## clean monoclinic ZrO2(-111), ordered monolayer of the thiol C12H23F3S (R-SH → RS* + H*, R = 12,12,12-trifluorododecyl, H* on a surface anion)
optB88-vdW on rev-vdW-DF2 geometries results
remark: this kind of calculation missed its lab check; at one density or more, protons moved, so the layer isn't quite the equation's product
packing density with the lowest energy per molecule (out of 2.25 and 4.51): 2.25 molecules/nm²